SnGe7 (space group R3m), -1.5% biaxial strain in the (0001) plane / MACE-MPA-0 (machine-learned potential) / cell volume per atom: 24 A^3/atom
trigonal copper indium oxide CuInO$_{2}$ (space group No. 156) / DFT-PBEsol / average DOS within approximately ±0.2 eV of the Fermi level: 0.426 states/eV per atom / mean Fermi velocity ⟨v$_{F}$⟩: 1.953 10⁵ m/s